DFT-HSE06 run on Ca4Sn2S3O5 (space group Pm), +1% biaxial strain in the (001) plane, other dimensions held finished: computed band gap = 1.9 eV
r2SCAN+D3(BJ)-ATM run on Hf5ZrGa2O2 (space group Amm2) finished: formation energy per atom = -1.4 eV per atom
vdW-DF-C09 run on As2SSe2 (space group R-3m), ε_[11-20] = +1.2%, uniaxial finished: electron effective mass m* = 0.13 m_e
PBEsol+SOC run on MgLa2CoO6 (space group R-3) finished: density of states within about 0.2 eV of the Fermi energy = 0.557 states/eV per atom, largest atomic spin magnetic moment = 0.745 Bohr magnetons, maximum on-site orbital magnetic moment (absolute value) = 0.072 Bohr magnetons
PET-OMAD-S (machine-learned potential) run on HfPt7 (space group Fm-3m) (remark: without LO-TO splitting) finished: top zone-centre optical mode = 187 cm-1
PET-OMat-S (machine-learned potential) run on Mo3Al (space group Fm-3m) finished: polycrystalline longitudinal sound velocity = 5.829 km s⁻¹, aggregate shear-wave velocity VS = 2.548 km s⁻¹, Debye temperature derived from elastic moduli = 343.5 K
DFT-r2SCAN run on K2MgCoH6 (space group P-3m1), at 7.5 GPa finished: cell length a = 5.282 Å, unit-cell edge length c = 4.612 Å, ρ_calc = 2.495 g/cm^3, average nearest-neighbor distance = 1.837 Å, minimum distance from K to its nearest neighbors = 2.601 Å, first-shell K bond distance (max.) = 2.652 Å
DFT-HSE06 run on RbBiV2O6 (space group I-42m) finished: largest atomic spin magnetic moment = 1.158 Bohr magnetons